DFT results

monoclinic GeMo2O7 in #14; r²SCAN+rVV10; ρ: 5.79 g/cm^3; formation energy with respect to competing phases: 50 meV per atom; cohesive energy: 5.61 eV per atom; D(EF): 0.22 per eV per atom
rhombohedral Mg3TeO6 (magnesium orthotellurate) in #148; r²SCAN; ρ: 4.47 g/cm^3; formation energy with respect to competing phases: -49 meV per atom; cohesive energy: 4.78 eV per atom [experiment: density = 4.47 g/cm³ (rhombohedral Mg3TeO6 type, X-ray density)]
monoclinic CSn5 in #6; r²SCAN; ρ: 5.18 g/cm^3; formation energy with respect to competing phases: 72 meV per atom; cohesive energy: 3.91 eV per atom; D(EF): 0.06 per eV per atom
orthorhombic Fe2KSb2 in #65; r²SCAN; ρ: 5.04 g/cm^3; formation energy with respect to competing phases: 95 meV per atom; cohesive energy: 3.20 eV per atom; D(EF): 0.23 per eV per atom
monoclinic BiLaPdS5 in #4; r²SCAN+rVV10; ρ: 5.87 g/cm^3; formation energy with respect to competing phases: 65 meV per atom; cohesive energy: 4.34 eV per atom
cubic O4SiV2 in #227; r²SCAN; ρ: 4.66 g/cm^3; formation energy with respect to competing phases: -13 meV per atom; cohesive energy: 6.25 eV per atom
triclinic Nb2O7Ru in #1; r²SCAN+rVV10; ρ: 5.76 g/cm^3; formation energy with respect to competing phases: 73 meV per atom; cohesive energy: 6.37 eV per atom
orthorhombic ZnGeN2 (zinc germanium dinitride) in #26; r²SCAN; ρ: 6.09 g/cm^3; cohesive energy: 4.04 eV per atom
tetragonal C2MoTa2 in #129; r²SCAN; ρ: 13.25 g/cm^3; cohesive energy: 7.91 eV per atom; D(EF): 0.439 per eV per atom
orthorhombic AsCo3P in #38; r²SCAN+rVV10; ρ: 7.53 g/cm^3; formation energy with respect to competing phases: 54 meV per atom; cohesive energy: 4.63 eV per atom; D(EF): 0.34 per eV per atom
orthorhombic Ga3Rh in #63; r²SCAN; ρ: 8.33 g/cm^3; formation energy with respect to competing phases: -1 meV per atom; cohesive energy: 3.94 eV per atom; D(EF): 0.30 per eV per atom
tetragonal BiCoLa2N3Ti in #129; GGA-PBEsol; ρ: 8.03 g/cm^3; formation energy with respect to competing phases: -8 meV per atom; D(EF): 0.31 per eV per atom